Computed values

* CH3CH(CH3)CH3* on Ru(10-11): rev-vdW-DF2 d_C–C of the adsorbed species 1.52 Å
* Nd-substituted wurtzite GaN (16.7% cation-site substitution), stress-free, Ga40Nd8N48 SQS supercell, one configuration: HSE06 (remark: this method missed its lab check; 4f levels left out) theoretical band gap Eg (counting any defect levels) 2.80 eV
* alpha-quartz SiO2 (space group #154), complex formed by gallium at the silicon position and carbon at the silicon position (GaSi–CSi), charge 0, spin 1/2, about C1 symmetry, nucleus: Ga with 4 O at 1.77 to 1.95 Å, part of the defect, 3.55 Å from the atom with the most spin: PBEsol on HSE06 geometries ⁶⁹Ga quadrupole coupling constant 51.5 MHz, ∫(ρ↑ − ρ↓) dV over the atom's Voronoi cell 0.000 electrons
* amorphous InGaZnO4 (cooled at 3 K/ps), O atom (bonded to 2 In and 1 Zn; 3.49 Å from the defect) at an O vacancy holding one H (charge -1; as H on metal; the missing O was bonded to 2 Ga and 2 Zn; nearest metals Zn at 1.3 Å, Zn at 1.6 Å, Ga at 2.3 Å, In at 2.8 Å and Ga at 3.2 Å): LAK on r2SCAN geometries (remark: such values missed their lab check; a learned potential made the glass; it may ionize in a larger cell; metals trap two of the electrons, and in HSE06 such forms are almost never as stable as charge +1) nuclear quadrupole coupling constant C_Q of ¹⁷O 5.87 MHz
* indium gallium oxide (amorphous, 1 In per 2 Ga), O atom (bonded to 2 In and 2 Ga; 3.02 Å from the defect) at an O vacancy holding one H (charge +1; as H on metal; the missing O was bonded to 4 Ga; nearest metals Ga at 1.8 Å, Ga at 2.0 Å, Ga at 2.2 Å, Ga at 2.2 Å and Ga at 3.3 Å): HSE06 on r2SCAN geometries (remark: such values missed their lab check; a learned potential made the glass) nuclear quadrupole coupling constant C_Q of ¹⁷O -1.79 MHz
* TiO2 in the rutile structure, (110) film clamped to the lattice of RuO2, space group Cmm2: LDA (remark: not checked against measurements) theoretical band gap Eg 2.01 eV
* the gas-phase reaction MnCp(CO)2(NMe3) → MnCp(CO)2 + NMe3: a collision-limit estimate on r2SCAN-D4//PBE0-D3(BJ) (remark: not checked against measurements; a ground state's spin is unsure) upper-limit estimate of log10(k∞ / s⁻¹) at T = 200 °C 7.0, upper-limit estimate of log10(k∞ / s⁻¹) at T = 300 °C 9.4, upper-limit estimate of log10(k∞ / s⁻¹) at T = 400 °C 11.0
* WCl5 on Si(100)-(2×1) where every dimer carries one OH on one atom and one H on the other, the OH always on the same side of the row, adsorbed without dissociation, 0.85/nm²: r2SCAN+rVV10 (remark: not checked against measurements) ΔE_ads (negative means binding) -1.48 eV